Simulation summary

With r²SCAN, we obtain for Zn₁₀Pd₉ in Immm a magnetic moment of 0.00 μB/atom. Calculations on Ga₄Au₃NaS₈ in P1 with r2SCANh yield a magnetic moment of 0.00 μB/atom. Calculations on W₆O₁₅N in P2/m with r²SCAN (remark: the magnetic order is undecided) yield a magnetic moment of 0.01 μB/atom. Calculations on CuAlAs4 in Pc with HSE yield a magnetic moment of 0.00 μB/atom.